Compound; System; Theory; Remark; Result
interstitial hydrogen in amorphous indium aluminum oxide (In:Al = 2:1); charge +1, as a hydroxyl whose O is bonded to Al at 1.98 Å, In at 2.12 Å, with the next O 1.96 Å from H; r2SCAN; "a learned potential made the glass; this method's wavenumbers just missed their lab check"; "ω(O-H), harmonic stretch 3562 cm^-1; d_O-H 0.974 Å; q_Bader(H) 0.60 e"
hydroxylated (001) surface of monoclinic HfO2 with 7.6 bridging OH groups per nm²; "surface Hf atom (bonded to 6 O and H; 1.1 Å below the adsorbate-free surface's top heavy atom) beside reacted B2H6 (rearranged), coverage 0.95 per nm²"; r2SCAN on r2SCAN+rVV10 geometries; other products may be lower; "atoms-in-molecules (AIM) charge on Hf in the ground state 2.63 e; final-state partial charge on Hf from Bader analysis, including the charge of the core hole 2.76 e"